B2GP-PLYP-D3(BJ)//ωB97X-D3(BJ) run on gas-phase ion-pair formation e⁻ + MoCp2Br → MoCpBr⁺ + Cp⁻ + e⁻ (remark: not checked against measurements) finished: 0 K thermochemical limit for the reaction = 8.63 eV
B2GP-PLYP-D3(BJ)//ωB97X-D3(BJ) run on dissociative electron attachment to gas-phase TaI2 yielding TaI⁻ + I (remark: not checked against measurements; includes a large, rough spin-orbit shift; a ground state's spin is unsure) finished: 0 K thermochemical limit for the reaction = 2.35 eV
DLPNO-CCSD(T)/CBS//B3LYP-D4 plus ωB97M-V/SMD solvation run on aqueous substitution reaction between H2SO4 and Si(OH)3(OSi(OH)3) yielding Si(OH)3(OS(O)2(OH)) and Si(OH)4, 1 molar in pure water, molecules treated as undissociated, explicit solvent omitted (remark: checked against only a few measurements) finished: change in Gibbs energy on reaction at 25 °C = 14.8 kJ/mol
transition-state theory on optB88-vdW//r²SCAN+rVV10 run on bare TiN(100), (1-ethyl-1,4-cyclohexadiene)(ethylbenzene)ruthenium adsorbed on a full inhibitor layer of trimethoxy(propyl)silane (bound by Si(nPr)(OMe)3 → SiC5H13O2* + CH3O*; 1.7 per nm²), 1.78 nm² cell (remark: not checked against measurements; its electronic state is in doubt; with estimated vibrations) finished: log10(k_des/s⁻¹) for molecular desorption at 150 °C = 9.8, log10(k_des/s⁻¹) for molecular desorption at 250 °C = 11.6, log10(k_des/s⁻¹) for molecular desorption at 350 °C = 12.8
r²SCAN ΔSCF run on amorphous In-Ga-Zn oxide (In:Ga:Zn = 1:1:4), O atom (of a hydroxyl; neighbours Zn at 2.20 Å (which has 6 O), In at 2.22 Å (5 O), Zn at 2.30 Å (4 O), In at 2.53 Å (5 O); H at 0.984 Å; 0.98 Å from the defect) at interstitial H (charge -1; as a hydroxyl; nearest metals Zn at 2.2 Å, Zn at 2.7 Å, In at 2.7 Å, Zn at 2.7 Å and Zn at 2.8 Å) (remark: a learned potential made the glass; it may ionize in a larger cell; metals trap two of the electrons, and in HSE06 such forms are almost never as stable as charge +1; without the cell's charged background, about 0.2 eV higher per unit of positive charge) finished: O 1s core-level binding energy shift relative to the O average in the defect-free film = 0.66 eV
RPBE//r²SCAN+rVV10 run on (0001) surface of GaN, three quarters of its topmost gallium atoms capped by OH and the remainder by H2O, following adsorption of 5.7 HCl per square nanometer, reaction HCl(g) → HCl(surface, split or whole), cell area 1.05 nm² (remark: not checked against measurements; a rebuilt layer, which a real surface needn't reach; the polar slab has an unscreened field; the starting surface has a lower form) finished: integral reaction energy at this coverage, averaged from zero coverage = -0.87 eV, interval-averaged reaction energy (coverage from 3.8/nm² to the current coverage) = -1.40 eV
r²SCAN ΔSCF on r²SCAN+rVV10 geometries run on am-SiO2 with a surface concentration of 4.1 Si-CH3 moieties per nm², O atom (in CO2; bonded to C) of reacted CO2 (turned into C2H3O2 (with CH3 from the slab, on Si)), adsorption density 0.69 nm⁻² (remark: not checked against measurements; one small patch, and a learned potential made the glass; other products may be lower) finished: O 1s BE shift (reference: O attached to C in CO2 vapor) = -4.49 eV, O 1s BE shift, initial-state part (reference: O bonded to C in gas-phase CO2) = -2.63 eV, final-state component ΔE_final of the O 1s shift from O bonded to C in CO2 gas = -1.86 eV
RPBE//rev-vdW-DF2 run on reaction cyclo[CH(Si)CHCHCHCH]* → (Cp)* + Si* on Si/Ti-terminated C54-TiSi2(131) (axes a < b < c) (remark: the saddle is mainly another motion than the bond's breaking) finished: forward barrier Ea,fwd, referenced to the adsorbed reactant = 0.20 eV
PBEsol on r²SCAN+rVV10 geometries run on antipolar Pbca HfO2 (100) slab in vacuum (6 cation layers), hkl in the 10.0 × 5.2 × 5.0 Å cell setting, 2 HCl/26 Å² adsorbed on each face (remark: not checked against measurements) finished: surface energy (mean of both faces, relative to the crystal and free HCl at 0 K) = -0.22 J m-2, total energy referenced to the bulk monoclinic (P21/c) crystal and isolated HCl molecules at T = 0 K = -18.8 meV per cation, relative energy of the parent bulk polymorph, referenced to bulk monoclinic P21/c = 42.3 meV per cation, average adsorption energy E_ads per HCl molecule, referenced to the clean slab (negative if favourable) = -1.782 eV
ωB97M-V/SMD//B3LYP-D4 with 12 explicit outer waters plus a DLPNO-CCSD(T) correction found without them run on aqueous half-reaction [Te(OH)6] + 2 e⁻ ⇌ [TeO2(OH)2]²⁻ + 2 H2O (remark: the method's mean absolute error on like measurements is 0.09 V) finished: E°_red (vs. SHE) = 0.38 V
LAK on r²SCAN geometries run on GaAs (F-43m) with S on 3.7% of the As sites (8.1×10²⁰ cm⁻³), periodic array of neutral dopants, at the undoped r2SCAN lattice, no spin-orbit coupling (remark: not checked against measurements) finished: host-core-aligned shift of the valence band maximum (VBM) with doping = -0.080 eV, Bloch character retained by the valence band edge = 97 %, VBM weight on S = 1.2 %, ΔE_CBM (doped minus undoped, host cores aligned) = -0.273 eV, fraction of spectral weight preserved at the conduction band edge = 66 %, S character of the CBM = 6.6 %
ωB97M-V//ωB97X-D3(BJ) run on gas-phase dissociation SiH3(vinyl)⁺ → SiH3⁺ + C2H3 (remark: not checked against measurements) finished: ΔE of dissociation at 0 K = 2.39 eV